First-principles data

crystal & symmetry & system & functional & distance between Fe and its nearest neighbor Sb in the 0 charge state [Å] & Fe displacement from the ideal lattice site, charge state 0 [Å] & distance between Fe and its nearest neighbor Sb in the -1 charge state [Å] & Fe displacement from the ideal lattice site, charge state -1 [Å] \\
\hline
ordered Ga$_{0.5}$Al$_{0.5}$Sb & #115 & Fe atom occupying an Al lattice site ($\mathrm{Fe_{Al}}$), alloy with ordered site occupancies & r2SCAN+rVV10 & 2.60 & 0.02 & 2.59 & 0.02 \\